| compound | symmetry | case | theory | remark | calculated absorber energy bandgap (E_g) in the photodiode [eV] |
|---|---|---|---|---|---|
| AgAlS2 | P3m1 | wavelength: 193, thickness: 2000, diameter: 50, bias: 3, gap: HSE06, bands: hse06 | HSE06, with r²SCAN's spin-orbit correction | - | 2.84 |
| AlNaP2S6 | Fdd2 | - | HSE06, without spin-orbit coupling | - | 3.71 |
| Ba2O6SrU | P21/c | - | HSE06, with r²SCAN's spin-orbit correction | - | 3.83 |
| BiSe2 | C2/m | - | HSE06, with r²SCAN's spin-orbit correction | - | 0.77 |
| K3BiO4 | P-1 | - | HSE06, with r²SCAN's spin-orbit correction | - | 2.95 |
| Ag5S4Sb | Cc | wavelength: 355, thickness: 2000, diameter: 50, bias: 3, gap: HSE06, bands: semilocal | HSE06, with r²SCAN's spin-orbit correction | - | 1.47 |
| S3SbSc | P21/m | - | HSE06, with r²SCAN's spin-orbit correction | - | 1.31 |
| Ba3Lu4O9 | R3 | wavelength: 355, thickness: 2000, diameter: 50, bias: 3, gap: HSE06, bands: hse06 | HSE06, with r²SCAN's spin-orbit correction | - | 4.82 |
| Cd5SSe4 | P3m1 | - | HSE06, with r²SCAN's spin-orbit correction | - | 1.46 |
| trechmannite (AgAsS2) | - | - | HSE06, with r²SCAN's spin-orbit correction | - | 2.15 |
| GaO3Sc | P63cm | - | HSE06, with r²SCAN's spin-orbit correction | - | 4.99 |
| C4O4Sr | I4/mcm | wavelength: 213, thickness: 1200, diameter: 40, bias: 3, gap: HSE06, bands: semilocal | HSE06, with r²SCAN's spin-orbit correction | - | 3.90 |
| Hg3O6W | P-1 | - | HSE06, with r²SCAN's spin-orbit correction | - | 2.30 |
| Se2Sn | Fdd2 | - | HSE06, with r²SCAN's spin-orbit correction | - | 2.36 |
| Sr2ZrO4 | P42/ncm | - | HSE06, with r²SCAN's spin-orbit correction | - | 4.91 |
| CdMg5S6 | C2/m | - | HSE06, with r²SCAN's spin-orbit correction | - | 3.07 |
| CdGa4Sb4Se | R3m | wavelength: 940, thickness: 600, diameter: 5, bias: 1.2, gap: HSE06, bands: hse06, hole mobility: 45 | HSE06, with r²SCAN's spin-orbit correction | with an input set by hand | 0.59 |
| orthorhombic InS | - | wavelength: 405, thickness: 500, diameter: 20, bias: 1.2, gap: G0W0, bands: semilocal | G0W0@r²SCAN, with r²SCAN's spin-orbit correction | - | 1.96 |
| orthorhombic MgN2Si | Pna21 | - | HSE06, without spin-orbit coupling | - | 5.53 |
| Cl3INb | Immm | - | HSE06, with r²SCAN's spin-orbit correction | - | 1.98 |
| Ba6BiP3 | P21/m | - | HSE06, with r²SCAN's spin-orbit correction | - | 0.80 |
| Mg2O8Te3 | C2/c | wavelength: 248, thickness: 2000, diameter: 80, bias: 5, gap: HSE06, bands: semilocal, shift: 0.3 | HSE06, with r²SCAN's spin-orbit correction and a shift set by hand | with an input set by hand | 5.20 |
| KSb2Se4 | P-1 | wavelength: 780, thickness: 2500, diameter: 30, bias: 5, gap: HSE06, bands: semilocal, hole mobility: 5, permittivity: 16 | HSE06, with r²SCAN's spin-orbit correction | with an input set by hand | 1.59 |
| CsMg4Sb2P | P4/mmm | - | HSE06, with r²SCAN's spin-orbit correction | - | 1.19 |
| Al3N4Sc | Pmn21 | wavelength: 670, thickness: 2500, diameter: 30, bias: 5, gap: HSE06, bands: semilocal | HSE06, without spin-orbit coupling | - | 5.05 |
| GeRb2S3 | C2/m | - | HSE06, with r²SCAN's spin-orbit correction | - | 3.39 |
| antifluorite Mg2Si | - | - | HSE06, without spin-orbit coupling | - | 0.56 |
| orthorhombic LaO3Y | Pnma | - | HSE06, with r²SCAN's spin-orbit correction | - | 6.32 |
| Cd2O7Rb2Si2 | P-31m | - | HSE06, with r²SCAN's spin-orbit correction | - | 4.34 |
| Bi2PbSe4 | R-3m | wavelength: 780, thickness: 2500, diameter: 30, bias: 5, gap: HSE06, bands: semilocal, permittivity: 33.3 | HSE06, with r²SCAN's spin-orbit correction | with an input set by hand | 0.27 |
| Bi2MgSe4 | R-3m | - | HSE06, with r²SCAN's spin-orbit correction | - | 0.54 |
| chalcopyrite As2MgSi | I-42d | - | HSE06, with r²SCAN's spin-orbit correction | - | 1.78 |